gas-phase reaction AlMe3 → AlMe2 + Me
functional: ωB97M-V//PBE0-D3(BJ)
remark: not checked against measurements
bond dissociation enthalpy (BDE) at 298 K: 356.5 kJ mol⁻¹
ΔGr at 298 K and 1 bar: 312 kJ mol⁻¹
ΔGr at 500 K and 1 bar: 280 kJ mol⁻¹
ΔGr at 700 K and 1 bar: 248 kJ mol⁻¹

gas-phase reaction ZrCl4(thf) → ZrCl4 + THF, thf: tetrahydrofuran
functional: ωB97M(2)//PBE0-D3(BJ)
remark: not checked against measurements
bond dissociation enthalpy (BDE) at 298 K: 92.7 kJ mol⁻¹

gas-phase reaction Ni(CO)3(NMe3) → Ni(CO)3 + NMe3
functional: ωB97M(2)//PBE0-D3(BJ)
remark: this method missed its lab check
bond dissociation enthalpy (BDE) at 298 K: 120.4 kJ mol⁻¹

the gas-phase reaction BMe2Br → BMeBr + Me
functional: PBE0-D3(BJ)
remark: not checked against measurements
bond dissociation enthalpy (BDE) at 298 K: 427.3 kJ mol⁻¹
reaction entropy at a temperature of 298 K and a pressure of 1 bar: 165 J/(mol K)